{"compound": "NaSiTe2", "space_group": "No. 114", "method": "r2SCAN+rVV10", "total magnetic moment per atom [μB per atom]": 0.00}
{"compound": "LiCaLu31O46", "space_group": "P1", "system": "(1-11) surface", "method": "r2SCAN", "remark": "may be polar", "surface energy [J m⁻²]": 1.12}
{"compound": "Cd31CmAsTe24S7", "space_group": "No. 8", "method": "r2SCAN+rVV10", "ρ_calc [g cm⁻³]": 5.70, "energy above the lowest-energy combination of other phases [meV per atom]": 46, "cohesive energy [eV/atom]": 2.60}
{"compound": "KHf2Se4", "space_group": "No. 63", "method": "r2SCAN+rVV10", "E_f [eV/atom]": -1.50}
{"compound": "Al2Ge2TeO10", "space_group": "No. 136", "method": "r2SCAN+rVV10", "E_f [eV/atom]": -2.21}
{"compound": "Mg6MnVO8", "space_group": "No. 225", "method": "r2SCAN+U", "incompressibility [GPa]": 168}
{"compound": "Ba5Ta4O14", "space_group": "No. 12", "method": "r2SCAN", "E_f [eV/atom]": -3.17}
{"compound": "Ge2NbMo2Te5", "space_group": "No. 121", "method": "r2SCAN+rVV10", "incompressibility [GPa]": 112}